DFT results

When In2Al5P7 (R3m) is calculated with r2SCAN, the harmonic mean of the directional hole effective masses is 0.422 m_e.
When Pb3 S3 Te1 Zn1 (Pm) is calculated with PBEsol, the harmonic mean of the directional hole effective masses is 0.763 m_e.
We ran r2SCAN on CsNa2Sb (Fm-3m) and found that its harmonic mean of the directional hole effective masses is 0.291 m_e.
When Cd3 Mg2 Te6 Zn1 (P4̄m2) is calculated with r2SCAN, the harmonic mean of the directional hole effective masses is 0.323 m_e.
We ran GAM on Br1 Ca1 O6 Tl1 (P312) (remark: doubtful) and found that its harmonic mean of the directional hole effective masses is 5.799 m_e.
When Ir1 Si1 Ta1 (F4̄3m) is calculated with rev-vdW-DF2, the harmonic mean of the directional hole effective masses is 0.686 m_e.
When lutetium orthotantalate (LuTaO₄) (I4₁/a) is calculated with LDA, the harmonic mean of the directional hole effective masses is 1.930 m_e.
When As3 Li12 Sb1 (Pm3̄m) is calculated with PBEsol, the harmonic mean of the directional hole effective masses is 0.321 m_e, the arithmetic mean of the Voigt and Reuss shear moduli is 32.62 GPa, the modulus of elasticity (Hill average) is 76.40 GPa, the max. Γ phonon freq. (computed cell) is 455.0 1/cm, the ΔH_mix relative to Li₃Sb (Fm3̄m) and Li₃As (Fm3̄m) is 8.840 meV per atom and the Poisson's ratio ν_H in the Hill approximation is 0.171.